Computed values

AuNiPdSn (P3m1) (-3% biaxial strain in the (11-20) plane) was studied in DFT-PBE, where its ΔE vs. the undeformed cell equals 11.06 meV/atom and its avg. in-plane stress (+ = tension) equals -3.224 GPa.
Within DFT-PBE, SnZnO3 (P2/c) (-2% (001) biaxial strain) is found to have a ΔE vs. the undeformed cell of 7.344 meV/atom and an avg. in-plane stress (+ = tension) of -5.139 GPa.
Ti3SrBa2O9 (Cmmm) (ε_[100] = -0.8%, uniaxial) was studied in DFT-r2SCAN, where its ΔE vs. the undeformed cell equals 0.846 meV/atom and its σ_uniaxial (tensile > 0) equals -2.441 GPa.
Zn4RbAs3 (P4/mmm) (+0.75% (001) biaxial strain) was studied in DFT-PBE, where its ΔE vs. the undeformed cell equals 0.691 meV/atom and its avg. in-plane stress (+ = tension) equals 0.614 GPa.
SnAu2Ag (Pmm2) (ε_[010] = +3.6%, uniaxial) was studied in DFT-r2SCAN (remark: doubtful: the k-mesh, or the interpolation on it, may be too coarse), where its ΔE vs. the undeformed cell equals 3.344 meV/atom and its σ_uniaxial (tensile > 0) equals 0.788 GPa.
Zn3CdS2Se2 (R3m) (-1.2% (11-20) biaxial strain) was studied in DFT-PBEsol, where its ΔE vs. the undeformed cell equals 2.354 meV/atom and its avg. in-plane stress (+ = tension) equals -1.423 GPa.
TiSiO4 (P-6m2) (ε_[1-100] = +1%, uniaxial) was studied in PET-OMAD-S (machine-learned potential), where its ΔE vs. the undeformed cell equals 0.455 meV/atom and its σ_uniaxial (tensile > 0) equals 0.743 GPa.
HfNb4C5 (R-3m) (+1.2% biaxial strain in the (0001) plane) was studied in r2SCAN+rVV10, where its ΔE vs. the undeformed cell equals 5.962 meV/atom and its avg. in-plane stress (+ = tension) equals 7.162 GPa.
MoW3S3Se5 (Cm) (-0.8% (100) biaxial strain) was studied in PET-OMAD-S+D3(BJ) (machine-learned potential), where its ΔE vs. the undeformed cell equals 2.052 meV/atom and its avg. in-plane stress (+ = tension) equals -2.280 GPa.
CoNiGe2 (Pmc21) (+2.25% shear strain between [100] and [010]) was studied in MACE-MPA-0 (machine-learned potential), where its ΔE vs. the undeformed cell equals 1.914 meV/atom and its shear stress equals 2.017 GPa.
Within PBE+D4, B1 RbF (-1% (110) biaxial strain) is found to have a ΔE vs. the undeformed cell of 0.718 meV/atom and an avg. in-plane stress (+ = tension) of -0.499 GPa.
Within PET-OMat-S (machine-learned potential), CsRbSnI6 (F-43m) (-1.5% biaxial strain in the (111) plane) is found to have a ΔE vs. the undeformed cell of 1.224 meV/atom and an avg. in-plane stress (+ = tension) of -0.269 GPa.